{"compound": "In4NPAs2", "space_group": "P3m1, #156", "system": "at 2 GPa", "method": "PBEsol", "density of states N(E) averaged over approximately E_F ± 0.2 eV [states/eV per atom]": 0.106}